Computed values

| Crystal | Space group | Theory | net magnetic moment μ [μB/atom] |
|---|---|---|---|
| Ni₉LaSr₂ | R3̄m | DFT (r2SCAN) | 0.19 |
| C₃₆H₃₄N₂NiO₆ | P1̄ | r2SCAN+rVV10 | 0.03 |